First-principles data

* gas-phase abstraction Ru(dmbd)(CO)3 + Br → Ru(CH3C(CH2)C(CH2)CH2)(CO)3 + HBr, dmbd: 2,3-dimethylbutadiene: ωB97M-V//ωB97X-D3(BJ) (remark: this method missed its lab check on activation energies; the saddle lies below the separated products) activation enthalpy at 298 K (from separated reactants, doublet path) 26.8 kJ/mol
* the gas-phase abstraction Ni(dmap)2 + OH → Ni(CH3N(CH2)CH2CH(CH3)O)(dmap) + H2O, dmap: 1-dimethylamino-2-propoxide: PW6B95-D3(BJ)//ωB97X-D3(BJ) (ωB97X-V for some structures) (remark: the same calculation in ωB97M-V missed its lab check on activation energies) activation enthalpy at 298 K (from separated reactants, doublet path) -58.1 kJ/mol
* the gas-phase oxidative addition Rh(hfac)(CO) + N2H4 → Rh(hfac)(NH2)2(CO), hfac: hexafluoroacetylacetonate: PBE0-D3(BJ)//ωB97X-D3(BJ) (remark: the same calculation in ωB97M-V missed its lab check on activation energies; spin-contaminated) activation enthalpy at 298 K (from separated reactants, singlet path) 19.8 kJ/mol
* the gas-phase protolysis Ir(MeCp)(cod) + N2H4 → Ir(NH2NH)(cod) + MeCpH, MeCpH: 1-methylcyclopentadiene, cod: 1,5-cyclooctadiene: r²SCAN-D4//ωB97X-D3(BJ) (remark: the same calculation in ωB97M-V missed its lab check on activation energies; the saddle lies below the separated products) activation enthalpy at 298 K (from separated reactants, singlet path) 83.3 kJ/mol
* WH(O)2Cl + SiH4 → WH2(O)2 + SiH3Cl (gas-phase ligand exchange): PBE0-D3(BJ)//ωB97X-D3(BJ) (remark: not checked against measurements) activation enthalpy at 298 K (from separated reactants, singlet path) 88.9 kJ/mol
* gas-phase formation of Al(C2H5)2(CH3S) and C2H6 from Al(C2H5)3 and CH3SH by protonolysis: r²SCAN-D4//ωB97X-D3(BJ) (remark: the same calculation in ωB97M-V missed its lab check on activation energies) activation enthalpy at 298 K (from separated reactants, singlet path) -18.7 kJ/mol
* vapor-phase oxidative addition (OA) step IrH(CO)3 + Si2H6 → IrH(SiH3)2(CO)3: r²SCAN-D4//ωB97X-D3(BJ) (remark: the same calculation in ωB97M-V missed its lab check on activation energies) activation enthalpy at 298 K (from separated reactants, singlet path) 7.0 kJ/mol
* gas-phase formation of GeHI3 and H2 from GeH2I2 and HI by protonolysis: CCSD(T)//ωB97X-D3(BJ) (remark: the same calculation in ωB97M-V missed its lab check on activation energies; its basis overbinds saddles with such heavy atoms, so the barrier is probably too low) activation enthalpy at 298 K (from separated reactants, singlet path) 168.6 kJ/mol
* the gas-phase protolysis ZrCl4 + HBr → ZrBrCl3 + HCl: PW6B95-D3(BJ)//ωB97X-D3(BJ) (remark: the same calculation in ωB97M-V missed its lab check on activation energies) activation enthalpy at 298 K (from separated reactants, singlet path) 20.5 kJ/mol
* the gas-phase protolysis B(CH3)(NH2)2 + NH3 → B(NH2)3 + CH4: CCSD(T)//ωB97X-D3(BJ) (remark: the same calculation in ωB97M-V missed its lab check on activation energies) activation enthalpy at 298 K (from separated reactants, singlet path) 210.1 kJ/mol
* gas-phase oxidative addition IrCp + HI → IrHCpI: PBE0-D3(BJ)//ωB97X-D3(BJ) (remark: the same calculation in ωB97M-V missed its lab check on activation energies; strong spin-orbit coupling is left out) activation enthalpy at 298 K (from separated reactants, triplet path) -111.9 kJ/mol
* gas-phase oxidative addition Mo(EtCp)2 + Si2H6 → Mo(EtCp)2(SiH3)2: PBE0-D3(BJ)//ωB97X-D3(BJ) (remark: the same calculation in ωB97M-V missed its lab check on activation energies) activation enthalpy at 298 K (from separated reactants, triplet path) 30.3 kJ/mol
* the gas-phase protolysis Nb(OH)2Cl3 + H2O → Nb(OH)3Cl2 + HCl: PW6B95-D3(BJ)//ωB97X-D3(BJ) (remark: the same calculation in ωB97M-V missed its lab check on activation energies) activation enthalpy at 298 K (from separated reactants, singlet path) 8.6 kJ/mol
* the gas-phase oxidative addition Ru(cod)(CO)2 + CH4 → RuH(CH3)(cod)(CO)2, cod: 1,5-cyclooctadiene: r²SCAN-D4//ωB97X-D3(BJ) (remark: the same calculation in ωB97M-V missed its lab check on activation energies) activation enthalpy at 298 K (from separated reactants, singlet path) 66.8 kJ/mol
* Si(CH2CH3)2(CH3)2 + Zn(C2H5)2 → Si(CH2CH3)3(CH3) + Zn(C2H5)(CH3) (gas-phase ligand exchange): ωB97M-V//ωB97X-D3(BJ) (remark: not checked against measurements) activation enthalpy at 298 K (from separated reactants, singlet path) 209.0 kJ/mol
* gas-phase abstraction Ni(dmap)2 + CH3 → Ni(CH3N(CH3)CH2C(CH3)O)(dmap) + CH4, dmap: 1-dimethylamino-2-propoxide: PW6B95-D3(BJ)//ωB97X-D3(BJ) (remark: the same calculation in ωB97M-V missed its lab check on activation energies) activation enthalpy at 298 K (from separated reactants, doublet path) 9.1 kJ/mol
* vapour-phase ligand metathesis SiH(N(CH3)2)3 + SiH2Cl2 → SiHCl(N(CH3)2)2 + SiH2ClN(CH3)2: ωB97M-V//ωB97X-D3(BJ) (remark: not checked against measurements; part of the path wasn't followed, so the barrier may be higher) activation enthalpy at 298 K (from separated reactants, singlet path) 36.5 kJ/mol
* gas-phase formation of Nb(NH2NH)(CH3)3Cl and HCl from Nb(CH3)3Cl2 and N2H4 by protonolysis: ωB97M-V//ωB97X-D3(BJ) (remark: this method missed its lab check on activation energies; a lower saddle may exist; a far lower saddle may exist) activation enthalpy at 298 K (from separated reactants, singlet path) 28.4 kJ/mol
* gas-phase abstraction Cu(dmap)2 + CH3 → Cu(CH3N(CH3)CH2C(CH3)O)(dmap) + CH4, dmap: 1-dimethylamino-2-propoxide: PW6B95-D3(BJ)//ωB97X-D3(BJ) (remark: the same calculation in ωB97M-V missed its lab check on activation energies; spin-contaminated) activation enthalpy at 298 K (from separated reactants, singlet path) 10.1 kJ/mol
* the gas-phase protolysis WCl6 + CH3CH2OH → W(CH3CH2O)Cl5 + HCl: PW6B95-D3(BJ)//ωB97X-D3(BJ) (ωB97X-V for some structures) (remark: the same calculation in ωB97M-V missed its lab check on activation energies; part of the path wasn't followed, so the barrier may be higher) activation enthalpy at 298 K (from separated reactants, singlet path) 65.9 kJ/mol
* protonolysis reaction ZrCl4 + (CH3)3CNH2 → Zr((CH3)3CNH)Cl3 + HCl in the gas phase: PW6B95-D3(BJ)//ωB97X-D3(BJ) (remark: the same calculation in ωB97M-V missed its lab check on activation energies; the saddle lies below the separated products) activation enthalpy at 298 K (from separated reactants, singlet path) 52.1 kJ/mol
* homogeneous gas reaction RhH(CO)4 + SiF2 → Rh(SiHF2)(CO)4 (bond insertion): PBE0-D3(BJ)//ωB97X-D3(BJ) (remark: the same calculation in ωB97M-V missed its lab check on activation energies) activation enthalpy at 298 K (from separated reactants, singlet path) 62.4 kJ/mol
* gas-phase oxidative addition NbCp(CO)3 + H2O → NbHCp(OH)(CO)3: PW6B95-D3(BJ)//ωB97X-D3(BJ) (remark: the same calculation in ωB97M-V missed its lab check on activation energies) activation enthalpy at 298 K (from separated reactants, singlet path) 28.4 kJ/mol
* the gas-phase insertion Nb(CH3)3Cl2 + SiCl2 → Nb(SiCl2CH3)(CH3)2Cl2: PW6B95-D3(BJ)//ωB97X-D3(BJ) (remark: the same calculation in ωB97M-V missed its lab check on activation energies; a lower saddle may exist) activation enthalpy at 298 K (from separated reactants, singlet path) 6.4 kJ/mol
* gas-phase formation of Ta(CH3O)4Cl and CH3OH from Ta(CH3O)5 and HCl by protonolysis: PBE0-D3(BJ)//ωB97X-D3(BJ) (remark: the same calculation in ωB97M-V missed its lab check on activation energies) activation enthalpy at 298 K (from separated reactants, singlet path) -35.3 kJ/mol
* gas-phase formation of MoClF4 and HCl from MoCl2F3 and HF by protonolysis: PBE0-D3(BJ)//ωB97X-D3(BJ) (remark: the same calculation in ωB97M-V missed its lab check on activation energies; the saddle lies below the separated products) activation enthalpy at 298 K (from separated reactants, doublet path) -3.8 kJ/mol
* gas-phase abstraction reaction between Pt(acac)2 and NH2 producing Pt(CH3C(O)CHC(CH2)O)(acac) plus NH3, acac: acetylacetonate: PW6B95-D3(BJ)//ωB97X-D3(BJ) (remark: the same calculation in ωB97M-V missed its lab check on activation energies) activation enthalpy at 298 K (from separated reactants, doublet path) 17.5 kJ/mol
* gas-phase reaction Ir(Me-amd)(CO)2 + O → Ir(CH3NC(CH3)NCH2)(CO)2 + OH, Me-amd: N,N'-dimethylacetamidinate: r²SCAN-D4//ωB97X-D3(BJ) (remark: the same calculation in ωB97M-V missed its lab check on activation energies; the saddle lies below the separated products) activation enthalpy at 298 K (from separated reactants, triplet path) -111.1 kJ/mol
* SiH2I2 + SiH(CH3)3 → SiH3I + SiI(CH3)3 (gas-phase ligand exchange): PW6B95-D3(BJ)//ωB97X-D3(BJ) (remark: not checked against measurements; part of the path wasn't followed, so the barrier may be higher) activation enthalpy at 298 K (from separated reactants, singlet path) 124.3 kJ/mol
* gas-phase reaction of tetracarbonyl(cyclopentadienyl)tantalum with PH3 to form Ta(PH2)(CO)4 and cyclopentadiene: PW6B95-D3(BJ)//ωB97X-D3(BJ) (remark: the same calculation in ωB97M-V missed its lab check on activation energies; the saddle lies below the separated products) activation enthalpy at 298 K (from separated reactants, singlet path) 202.8 kJ/mol
* gas-phase abstraction Ti(N(CH3)2)3Cp + CH3 → Ti(CH3NCH2)(N(CH3)2)2Cp + CH4: PW6B95-D3(BJ)//ωB97X-D3(BJ) (remark: the same calculation in ωB97M-V missed its lab check on activation energies) activation enthalpy at 298 K (from separated reactants, doublet path) 13.1 kJ/mol
* gas-phase formation of GeH2F2 and H2 from GeH3F and HF by protonolysis: r²SCAN-D4//ωB97X-D3(BJ) (remark: the same calculation in ωB97M-V missed its lab check on activation energies) activation enthalpy at 298 K (from separated reactants, singlet path) 105.3 kJ/mol